Simulation summary

Within LDA, ordered PbS0.5Se0.5 (No. 123) (remark: doubtful: it includes the strain energy of another functional's geometry) is found to have a relative energy E_rel (reference: Pmn21 structure) of -0.050 meV atom⁻¹.
Within rSCAN, Cd2SeTe (P3m1) (remark: doubtful: it includes the strain energy of another functional's geometry) is found to have a relative energy E_rel (reference: Pmn21 structure) of 10.02 meV atom⁻¹.